Calculations on a dilute Ga solute in Ni4Ge3Si [P21/m] with r2SCAN (remark: it replaces Si; with a chemical potential of -0.53 eV for the replaced atom) yield a heat of solution with respect to the pure elemental solute of -0.44 eV. Calculations on the (011) surface of orthorhombic Ti₄GeSi₇ [I2₁2₁2₁] (outermost layer TiSi₂, subsurface TiSi₂ and TiGeSi and, on the other side, outermost layer TiSi₂, subsurface TiGeSi) with r2SCAN yield an avg. surface energy γs of 1.97 J/m² and an average tensile surface stress (τ11 + τ22)/2 of 1.7 N/m.